Calculated properties

With PBEsol on HSE06 geometries, we obtain for the Sr–vacancy complex (Sr_Hf–Vac_O) in ordered Hf₀.₅Zr₀.₅O₂ in Pc, no. 7 (polar orthorhombic phase, Hf and Zr in alternate (001) planes, charge -1, spin 1/2, on the O site with 2 Hf and 1 Zr at a mean 2.11 Å, about C1 symmetry, nucleus: O with 2 Hf at 2.09 to 2.33 Å and 2 Zr at 2.16 to 2.24 Å, 2.24 Å from the atom with the most spin) (remark: the sign means little, as η is near 1) an electric quadrupole interaction constant eQV_zz/h of O-17 of -0.98 MHz.
With r2SCAN on HSE06 geometries, we obtain for Rh at the Ti position in rutile (titanium dioxide) (charge +2, spin 3/2, about C2 symmetry, nucleus: O with 1 Rh at 1.82 Å and 2 Ti at 2.19 to 2.20 Å, 1.82 Å from the atom with the most spin, mean of 2 alike) (remark: the ground state is unsure) an electric quadrupole interaction constant eQV_zz/h of O-17 of 2.30 MHz and a site spin magnetisation (Voronoi-cell integration) of 0.532 electrons.
Calculations on the Ge–vacancy complex (Ge_Y–Vac_O) in cubic yttrium oxide in Ia-3, no. 206 (charge 0, spin 1/2, on the Y site with 6 O at a mean 2.28 Å, about C1 symmetry, nucleus: O with 4 Y at 2.21 to 2.35 Å, 3.86 Å from the atom with the most spin) with PBEsol on HSE06 geometries (remark: this charge is never the stable one; the sign means little, as η is near 1) yield an electric quadrupole interaction constant eQV_zz/h of O-17 of 0.78 MHz.
With r2SCAN on HSE06 geometries, we obtain for vanadium at the Hf position in monoclinic hafnium oxide (charge 0, spin 1/2, about C1 symmetry, nucleus: O with 1 V at 1.84 Å and 2 Hf at 2.14 to 2.18 Å, 1.84 Å from the atom with the most spin) an electric quadrupole interaction constant eQV_zz/h of O-17 of -2.38 MHz and a site spin magnetisation (Voronoi-cell integration) of -0.014 electrons.
Calculations on Ti on Mg's site next to interstitial H in MgO in Fm-3m (charge 0, spin 1/2, about Cs symmetry, nucleus: O with 5 Mg at 2.00 to 2.25 Å, 1 H at 2.01 Å and 1 Ti at 2.18 Å, 2.18 Å from the atom with the most spin) with PBEsol on HSE06 geometries (remark: the sign means little, as η is near 1) yield an electric quadrupole interaction constant eQV_zz/h of O-17 of -1.22 MHz.
Calculations on Ir at the Ge position in tetragonal germanium dioxide (charge +1, spin 1, about D2h symmetry, nucleus: O with 3 Ge at 1.88 to 1.90 Å, 3.92 Å from the atom with the most spin, mean of 8 alike) with r2SCAN on HSE06 geometries yield an electric quadrupole interaction constant eQV_zz/h of O-17 of 7.79 MHz and a site spin magnetisation (Voronoi-cell integration) of 0.007 electrons.
With r2SCAN on HSE06 geometries, we obtain for Al on Si's site next to interstitial Na in alpha-quartz SiO2 in P3221 (charge -1, spin 1/2, about C1 symmetry, nucleus: O with 2 Si at 1.59 to 1.71 Å, 1.71 Å from the atom with the most spin) (remark: this charge is never the stable one) an electric quadrupole interaction constant eQV_zz/h of O-17 of -4.11 MHz and a site spin magnetisation (Voronoi-cell integration) of 0.114 electrons.
With r2SCAN on HSE06 geometries, we obtain for the Mg–Mg complex (Mg_Ga–Mg_Ga) in monoclinic gallium oxide (charge +1, spin 3/2, on the Ga site with 6 O at a mean 2.00 Å and the Ga site with 6 O at a mean 2.00 Å, about C1 symmetry, nucleus: O with 2 Ga at 1.90 Å and 1 Mg at 2.11 Å, 4.93 Å from the atom with the most spin) an electric quadrupole interaction constant eQV_zz/h of O-17 of -6.09 MHz and a site spin magnetisation (Voronoi-cell integration) of 0.545 electrons.